- gaseous TaCl5⁺, doublet, cation of: tantalum pentachloride: ωB97X-D3(BJ) zero-point energy 0.184 eV, lowest harmonic wavenumber 21 cm-1, highest harmonic wavenumber 475 cm-1
- CH₂CO(a) → CHCO(a) + H(a) on the Mo(110) facet: harmonic transition-state theory on optB88-vdW//rev-vdW-DF2 (remark: the same calculation in rev-vdW-DF2 missed its lab check on barriers) log10 of the forward rate constant in s⁻¹ (200 °C) 7.3, log10 of the forward rate constant in s⁻¹ (300 °C) 8.3, log10 of the forward rate constant in s⁻¹ (400 °C) 9.0, log10 of the backward rate constant in s⁻¹ (300 °C, per site at unit coverages) 3.0, log10 of the reaction probability per collision from the gas (300 °C) 0.0
- monoclinic (P21/c) Hf0.5Zr0.5O2 with S on 3.12% of the anion sites, stress-free, one quasi-random Hf16Zr16O62S2 cell: r2SCAN+rVV10 mean static permittivity (at fixed strain) 19.7, lowest principal static permittivity (at fixed strain) 16.2, middle principal static permittivity (at fixed strain) 20.6, highest principal static permittivity (at fixed strain) 22.3
- amorphous InGaZnO4 of low density (4.75 g/cm³), Zn atom (bonded to 4 O; 3.22 Å from the defect) at interstitial H (charge -1; as a hydroxyl; nearest metals Zn at 2.4 Å, In at 2.6 Å, In at 2.6 Å, In at 2.9 Å and Zn at 3.2 Å): r²SCAN (remark: such values missed their lab check; a learned potential made the glass; it may ionize in a larger cell; metals trap two of the electrons, and in HSE06 such forms are almost never as stable as charge +1; the sign means little, as η is near 1) quadrupole coupling C_Q of ⁶⁷Zn 20.2 MHz, field-gradient asymmetry η 1
- gaseous PtOBr, name: bromooxoplatinum: ωB97M-V without VV10//ωB97X-D3(BJ) (remark: not checked against measurements; a ground state's spin is unsure; spin-contaminated) mean static electronic polarizability 9.56 Å³
- clean wurtzite ZnO(101̄0) surface, reaction ZnCl2* + NMe3(g) → ZnCl2(NMe3)* at a top Zn atom (originally bonded to 3 O), 1.34 nm² cell: ωB97M-V//r2SCAN+rVV10 (remark: not checked against measurements; a state may be metastable) reaction energy of the ligand's uptake -1.27 eV
- Mo monomer on Cu(100) with a quarter of the first-layer atoms replaced by Ir: transition-state theory on r2SCAN+rVV10 (remark: not checked against measurements; a lower route may have been missed; the adatom is metastable, as it's lower once it enters or rearranges the surface; functionals disagree on its spin; the added element's arrangement is assumed; the prefactor is assumed, and may be tenfold off) rate per path of exchange with a surface atom (25 °C) 390000 s⁻¹, rate per path of exchange with a surface atom (100 °C) 1.3e+07 s⁻¹, rate per path of exchange with a surface atom (250 °C) 6.5e+08 s⁻¹, rate per path of exchange with a surface atom (400 °C) 5.7e+09 s⁻¹
- m-hafnium oxide, osmium-for-hafnium substitution, net spin 3 μB at charge +1 and 2 μB at charge 0: DD-r2SCAN (remark: the host also self-traps holes; such values missed their lab check) emission width at 0 K (hole capture at charge 0) 0.52 eV